compound & space group & case & theory & remark & result & lab value \\
\hline
Ni$_3$Sn$_2$Sb$_2$ & Cm, #8 & ε$_{biax}$ = +3% in the (001) plane, all other strains zero & MACE-MPA-0 (machine-learned potential) & - & strain energy E$_s$ 20.47 meV/atom; average of the two in-plane principal stresses (tension taken as positive) 5.418 GPa & - \\
perovskite Ti$_3$AlC & - & - & MACE-MPA-0 (machine-learned potential) & without LO-TO splitting & highest Γ-point phonon frequency 558 cm-1 & - \\
PbPSe$_3$ & P2$_1$/c, #14 & - & HSE06@PBE & - & calculated E$_g$ 2.38 eV & band gap 1.88 eV \\
In$_2$GaAlP$_4$ & Cm, #8 & - & r²SCAN & - & ρ 4.098 g/cm³; average nearest-neighbor distance 2.408 angstrom; cell parameter a 13.29 angstrom; b 4.003 angstrom; lattice parameter c 6.966 angstrom; interaxial angle β in the conventional cell 99.88 ° & - \\
Sn$_2$Si$_3$CGe$_4$ & Imm2, #44 & - & r²SCAN & - & formation energy per atom 0.29 eV atom⁻¹ & - \\
PbSi$_3$C$_4$ & P3m1, #156 & - & GGA-PBEsol & doubtful & direction-averaged optical dielectric constant 8.783 & - \\
marcasite-type cobalt diantimonide & - & - & MACE-MPA-0 (machine-learned potential) & - & volume 20.7 Å³ per atom & - \\
Al$_3$In$_2$GaSe$_6$Te$_3$ & - & nanosheet & GGA-PBE & - & calculated lowest direct bandgap 1.191 eV & - \\
Si$_6$C$_4$SnGe & P1, #1 & - & r²SCAN & - & volume 13.7 Å³ per atom & - \\
Co$_2$NiPt$_2$CuAl$_6$ & Pmm2, #25 & - & GGA-PBEsol & - & average DOS within approximately ±0.4 eV of the Fermi level 0.374 states/eV per atom & - \\
fluorite-type PtSn$_2$ & Fm-3m, #225 & -0.8% equibiaxial strain in (001) & PET-OMat-S (machine-learned potential) & without LO-TO splitting & highest Γ-point phonon frequency 134 cm-1 & - \\
Y2CdSe4 & P3m1 & at 1 GPa & GGA-PBE & - & electron effective mass m* 0.80 m0 & - \\
Li$_3$Cd & Fm-3m, #225 & - & PET-OMat-S (machine-learned potential) & - & lowest zone-center optical phonon frequency (negative if imaginary) 168.9 cm-1 & - \\
Pb2ScNbO6 & Pmm2 & - & GGA-PBE & doubtful & reciprocal of the direction-averaged inverse hole effective mass 0.601 m0 & - \\
GeSb$_2$Te$_4$ (GST124) & - & nanosheet & rSCAN & doubtful & conduction band minimum below the vacuum level 4.24 eV & - \\
Zn3S2Te & I-4m2 & -4.5% biaxial strain in the (001) plane & Stillinger-Weber (force field) & - & lowest zone-center optical phonon frequency (negative if imaginary) 87.40 cm-1 & - \\